Computed values

crystal; symmetry; system; lab value; method; remark; result
RbLi2BrCl2; Immm; -0.8% uniaxial strain along [010]; -; r2SCAN meta-GGA; doubtful; hole mass (harmonic mean over directions) 1.545 m_e
alpha-cristobalite-like CO2; -; -; -; vdW-DF-cx; -; hole mass (harmonic mean over directions) 1.422 m_e
C14H14Cl2N2O4Pt; C2/c; at 6 GPa; -; r2SCAN+D3(BJ); doubtful; hole mass (harmonic mean over directions) 3.078 m_e
C16H4F10N4; P-1; at 4 GPa; -; rev-vdW-DF2; doubtful; hole mass (harmonic mean over directions) 2.219 m_e
C8H6N2O2Se4; P-1; -0.8% biaxial strain in the (100) plane; -; DFT-LDA; -; hole mass (harmonic mean over directions) 0.459 m_e
C8O4S2; Pca21; -; -; rVV10; -; hole mass (harmonic mean over directions) 2.340 m_e
In4Al2P5As; P3m1; +0.8% biaxial strain in the (0001) plane; -; r2SCAN meta-GGA; -; "hole mass (harmonic mean over directions) 0.263 m_e; energy relative to the unstrained cell 1.466 meV/atom; mean in-plane stress, positive in tension 1.212 GPa"
KAg3HfTe4; P-43m; -; -; AM05; -; "hole mass (harmonic mean over directions) 0.532 m_e; elastic constant C11 38.26 GPa; elastic constant C12 22.22 GPa; elastic constant C44 -2.76 GPa"
rutile TiO2; P42/mnm; -; TiO2 (anatase, I41/amd): hole mass 0.8 m_e (298 K); WC; -; hole mass (harmonic mean over directions) 2.541 m_e
LaHfNO2; Imma; at 2.5 GPa; -; r2SCAN meta-GGA; -; hole mass (harmonic mean over directions) 0.529 m_e
LiScO2; R-3m; -; -; TASK; -; hole mass (harmonic mean over directions) 1.245 m_e
C10H10Br2O2; Cc; at 2 GPa; -; r2SCAN+D3(BJ); -; hole mass (harmonic mean over directions) 2.083 m_e
Al2STe2; Imm2; -; -; r2SCAN+D3(BJ); -; hole mass (harmonic mean over directions) 0.619 m_e
SeS; P1; +2% biaxial strain in the (001) plane; -; PBEsol+D3(BJ); doubtful; hole mass (harmonic mean over directions) 0.879 m_e
COS; R3m; +1% biaxial strain in the (10-10) plane; -; rev-vdW-DF2; doubtful; hole mass (harmonic mean over directions) 3.655 m_e
MgAlInS2Te2; C2; -; -; r2SCAN meta-GGA; doubtful; hole mass (harmonic mean over directions) 0.619 m_e
SnPt2S3Se3; P3m1; -; -; rVV10; doubtful: the gap is so narrow that the bands may be inverted; hole mass (harmonic mean over directions) 0.685 m_e
In2AlGaSe6; R3m; -1.5% uniaxial strain along [11-20]; -; r2SCAN+D3(BJ); -; "hole mass (harmonic mean over directions) 0.682 m_e; energy relative to the unstrained cell 1.613 meV/atom; uniaxial stress, positive in tension -1.337 GPa"
CsKLiSb; P21/m; -; -; DFT-LDA; doubtful; hole mass (harmonic mean over directions) 1.639 m_e
Ga2BPAs2; Imm2; +3% biaxial strain in the (001) plane, other dimensions held; -; r2SCAN+D3(BJ); -; "hole mass (harmonic mean over directions) 0.172 m_e; energy relative to the unstrained cell 21.29 meV/atom; mean in-plane stress, positive in tension 5.792 GPa"
LiBeP; P63/mmc; -; -; r2SCAN meta-GGA; -; hole mass (harmonic mean over directions) 0.453 m_e
C2ClNO; P-1; -; -; vdW-DF-C09; doubtful; hole mass (harmonic mean over directions) 4.211 m_e
W2Se3Te; R3m; -; -; r2SCAN+rVV10; -; "hole mass (harmonic mean over directions) 0.971 m_e; shear modulus (Hill average) 34.55 GPa; Young's modulus (Hill average) 83.72 GPa; elastic constant C11 186.2 GPa; elastic constant C12 37.23 GPa"
Cl; Cmce; +2.25% uniaxial strain along [100]; -; HSE06+D3; doubtful; hole mass (harmonic mean over directions) 6.095 m_e